Calculated properties

At the HSE06 level, monoclinic ordered AuAl₀.₅Ga₀.₅GeSe₄ (C2, #5) shows an energy of formation of -0.45 eV per atom.
According to HSE06, orthorhombic Al₂CaSe₂Te₂ (Cccm, #66) has an energy of formation of -1.13 eV per atom.
At the HSE06 level, hexagonal CrRh₅ intermetallic (P6̄2m, #189) (remark: doubtful: it includes the strain energy of another functional's geometry) shows an energy of formation of 0.15 eV per atom.
According to MACE-MPA-0 (machine-learned potential), Sr3Au2Ga4 (C2/m) has an energy of formation of -0.60 eV per atom.
At the r²SCAN+D4 level, InGa3N3As (Cm) shows an energy of formation of -0.18 eV per atom.
At the r²SCAN level, Al7As5Sb2 (Imm2) shows an energy of formation of -0.50 eV per atom.
At the PET-MAD-S 1.6 (machine-learned potential) level, InGa4AlN6 (P3) shows an energy of formation of -0.73 eV per atom.
At the rev-vdW-DF2 level, monoclinic Bi₂TeSeS (C2/m, #12) shows an energy of formation of -0.38 eV per atom.
According to PET-OMAD-S (machine-learned potential), tetragonal Hf₅CN₄ (I4/mmm, #139) has an energy of formation of -1.78 eV per atom.
At the BEEF-vdW level, tetragonal Ag₂BeGeS₄ (I4̄, #82) (remark: doubtful: it includes the strain energy of another functional's geometry) shows an energy of formation of -0.48 eV per atom.
According to PBEsol, monoclinic MgGa₅ intermetallic (C2/m, #12) has an energy of formation of -0.06 eV per atom.
At the r²SCAN+D4 level, In3Ga2AlAs6 (C2) shows an energy of formation of -0.42 eV per atom.